Computed values

[optB88-vdW] orthorhombic AuBa (Pnma, No. 62): density of states N(E) averaged over approximately EF ± 0.2 eV = 0.613 states/eV per atom
[r²SCAN+SOC] hexagonal PdScP (P-62m, No. 189), (10-10) face, 17.0 Å thick film: density of states N(E) averaged over approximately EF ± 0.2 eV = 0.427 states/eV per atom
[HSE12s] rhombohedral RhIr2Sc4 (R-3m, No. 166), (0001) face, 7.3 Å thick film: density of states N(E) averaged over approximately EF ± 0.2 eV = 0.569 states/eV per atom
[r²SCAN] orthorhombic InAuPt2La3Mg2 (Amm2, No. 38), (010) face, 19.7 Å thick film: density of states N(E) averaged over approximately EF ± 0.2 eV = 0.734 states/eV per atom
[HSE] tetragonal CuRh3Sc4 (P4/mmm, No. 123), (110) face, 6.7 Å thick film (remark: doubtful): density of states N(E) averaged over approximately EF ± 0.2 eV = 0.433 states/eV per atom
[GGA-PBEsol] orthorhombic Ga2Co3Mn (Cmmm, No. 65), (010) face, 17.8 Å thick film: density of states N(E) averaged over approximately EF ± 0.2 eV = 0.600 states/eV per atom, DOS spin polarization near EF = 34.51 %, maximum local spin moment = 2.800 μB
[TM] orthorhombic Sn2InNi2 (Pmmn, No. 59) (remark: doubtful): density of states N(E) averaged over approximately EF ± 0.2 eV = 0.341 states/eV per atom
[sX-LDA] cubic ZrB12 (Fm-3m, No. 225), (001) face, 3.7 Å thick film: density of states N(E) averaged over approximately EF ± 0.2 eV = 0.413 states/eV per atom
[optB88-vdW] cubic Rh3Ru (Pm-3m, No. 221): density of states N(E) averaged over approximately EF ± 0.2 eV = 1.164 states/eV per atom, ⟨vF⟩ = 5.177 10⁵ m/s
[vdW-DF3-opt1] tetragonal ScY2Ge2 (P4/mbm, No. 127): density of states N(E) averaged over approximately EF ± 0.2 eV = 0.795 states/eV per atom
[LDA] orthorhombic Ni3Fe2Mn (Amm2, No. 38), (010) face, 5.2 Å thick film: density of states N(E) averaged over approximately EF ± 0.2 eV = 1.252 states/eV per atom, maximum local spin moment = 3.877 μB
[r²SCAN] rhombohedral Zr3C2 (R-3m, No. 166), (11-20) face, 9.9 Å thick film: density of states N(E) averaged over approximately EF ± 0.2 eV = 0.636 states/eV per atom